We ran PET-OMAD-S (machine-learned potential) on ordered Ga₀.₂₅Al₀.₇₅Sb [I-42m] and found that its elastic modulus C44 is 37.10 GPa, its Poisson's ratio (Hill) is 0.248, its empirical-model Hv is 4.345 GPa, its longitudinal wave velocity of the polycrystalline aggregate is 4.334 km s⁻¹, its shear sound speed (polycrystalline) is 2.510 km s⁻¹ and its Debye temperature derived from elastic moduli is 270.0 K.
We ran DFT (PBEsol) on AgGa₃As₂Se₂ [P-4m2] and found that its elastic modulus C44 is 32.03 GPa, its Poisson's ratio (Hill) is 0.313, its longitudinal wave velocity of the polycrystalline aggregate is 4.271 km s⁻¹, its shear sound speed (polycrystalline) is 2.229 km s⁻¹ and its Debye temperature derived from elastic moduli is 258.9 K.